| formula | symmetry | case | theory | remark | result |
|---|---|---|---|---|---|
| Cu2O (cuprous oxide) | Pn-3m | Zn_Cu center | r2SCAN with HSE06 band edges | a further charge may be stable; this method missed its lab check | upper limit of the stable charge-state range 1 e; lowest stable net charge 0.00 e |
| otherwise clean GaN(10-10) surface | - | reaction Al(CH3)2* → AlCH3* + CH3* (decomposition of an adsorbed fragment; the group's CH3 moves to a surface Ga atom that is three or more bonds from its site, and its Al atom bonds to a surface N atom that is two bonds from its site) at two bonded surface atoms (Ga-H and N-Al(CH3)2), 1.32 nm² surface cell | HSE06-D3(BJ)//r2SCAN+rVV10 | not checked against measurements | reaction energy -0.50 eV |
| corundum (alumina) | - | O_i center, charge +2, spin 1, about C1 symmetry, nucleus: O with 4 Al at 1.88 to 2.02 Å, 3.48 Å from the atom with the most spin | r2SCAN on HSE06 geometries | a lower, rearranged state exists; the ground state is unsure | nuclear quadrupole coupling constant of ¹⁷O 2.27 MHz; local spin population from Voronoi analysis 0.029 electrons |
| fourth intermediate in the aqueous cleavage of the Si-N bond of Si(NH2)3-NH2 (a cluster model of silicon nitride) by H3PO4 with H3O⁺ | - | 3 further explicit waters, etchant at 1 mol/L, its parts already together, associative path; at this point: adduct | ωB97M-V/SMD//B3LYP-D4 | - | Si-N Wiberg bond order (bond to the leaving group) 0.48; central Si atomic charge (IAO) 1.73 e; IAO-derived partial atomic charge on the N being displaced -0.76 e |
| the aqueous equilibrium [Ti(C2H3O2)(OH)3(H2O)] + H2O ⇌ [TiO(C2H3O2)(OH)2(H2O)2]⁻ + H⁺ | - | ligand, in any protonation state: acetate | r2SCAN-D4/SMD//B3LYP-D4 with 12 explicit outer waters | the same calculation in ωB97M-V/SMD missed its lab check; the method's mean absolute error on like measurements is 2.6 log units | acid dissociation constant (pKa) at 25 °C 6.4 |
| gaseous ZrI | - | name: zirconium monoiodide | binary-encounter-Bethe (BEB) theory on Hartree-Fock orbitals with an ωB97M-V threshold | not checked against measurements; Hartree-Fock's electronic state may differ from DFT's; a ground state's spin is unsure | peak total electron-impact ionisation cross-section 12.0 Å²; electron ionization (EI) cross-section peak energy 49 eV |
| an O vacancy in amorphous In-Ga-Zn oxide (In:Ga:Zn = 2:1:3) | - | 162-atom sample no. 7 | HSE06 (relaxed in HSE06) + transition-state theory with r2SCAN prefactors | a learned potential made the glass; not checked against measurements | Arrhenius activation energy of the defect diffusivity (q = +2, 100–400 °C) 1.40 eV; log10 of the diffusion pre-exponential factor D0 in cm²/s, charge state +2, 100 to 400 °C -1.1 |
| amorphous In-Zn-O with In:Zn = 5:1 | - | O atom (neighbours Zn at 2.03 Å (which has 4 O), In at 2.10 Å (5 O), In at 2.13 Å (6 O), Zn at 2.19 Å (5 O); H at 2.18 Å; 2.18 Å from the defect) at interstitial H (charge 0; as H on metal; nearest metals Zn at 1.9 Å, Zn at 2.8 Å, Zn at 3.0 Å, In at 3.0 Å and In at 3.1 Å) | r²SCAN | a learned potential made the glass; this form is never the stable one in HSE06 | l = 0 component of the spin population in the atom's PAW augmentation sphere 0.009 electrons; p-projected spin density integrated over the atomic PAW sphere 0.115 electrons |
| 3C-gallium phosphide | - | F_i diffusion, path: the lowest for long-range travel, charge -1 | GGA-PBEsol | not checked against measurements | activation barrier for hopping 0.95 eV; pressure derivative of the migration barrier, dE_m/dP 0.3 Å3; rate of change of the diffusion barrier with equibiaxial tensile strain in the (001) plane -2 meV/%; minimum strain derivative of the migration barrier over orientations, uniaxial stress along [110] (tensile strain positive) -33 meV/%; (∂Em/∂ε)_max over orientations, uniaxial stress along [110], tension positive 31 meV/% |
| otherwise clean Si(001)-2×1 under −3.0% in-plane strain | - | reaction PH2* → PH* + H* (decomposition of an adsorbed fragment; the group's H moves to a surface Si atom that is two bonds from its site, and its P atom bonds to a surface Si atom that is two bonds from its site) at the two atoms of one dimer (Si-PH2 and Si-H), 2.22 nm² surface cell | transition-state theory on HSE06-D3(BJ)//r2SCAN+rVV10 | r2SCAN+rVV10 missed its lab check on barriers; a bare dimer is flat rather than buckled in some state | log10 of the rate coefficient for crossing the barrier, in s⁻¹, at 400 °C 5.6; log10 of the rate coefficient for crossing the barrier, in s⁻¹, at 600 °C 7.2; log10 of the rate coefficient for crossing the barrier, in s⁻¹, at 800 °C 8.3; log10 of the rate coefficient for crossing the barrier, in s⁻¹, at 1000 °C 9.0 |
| substitutional Cl at the O site in amorphous InGaZnO4 | - | threefold O site in the pristine host, with Ga at 1.83 Å and Zn at 1.93 and 1.96 Å | HSE | a learned potential made the glass; not checked against measurements; one site in one model | energy change on filling the oxygen vacancy from ½Cl2 (charge 0 before and +1 after, Fermi level at the conduction band edge, negative if favourable) -2.40 eV; energy change on filling the oxygen vacancy from ½Cl2 (charge +2 before and +1 after, Fermi level at the conduction band edge, negative if favourable) -1.79 eV |
| polar orthorhombic ZrO2 (space group 29) with cation-site Sr at 3.12% and compensating O vacancies on 1.56% of the O sublattice | - | εxx = εyy = +1% referred to the polar phase's (111) plane, this phase's own lowest-energy orientation, one SQS realization, Zr31SrO63 | r²SCAN | not checked against measurements | energy referenced to the polar Pca21 film 0.0 meV per formula unit |